DFT results

At the RPBE//rev-vdW-DF2 level, H2 on Ru(0001) with 2.5 preadsorbed MeCp ligands per nm² (lateral cell area: 1.59 nm²) (remark: the same calculation in rev-vdW-DF2 missed its lab check on clean surfaces; an adsorbed state may be short-lived; it may split as it lands; the clean surface's cell may differ in width) shows a ΔΔE_ads vs. clean surface (positive = weaker binding) of 0.28 eV.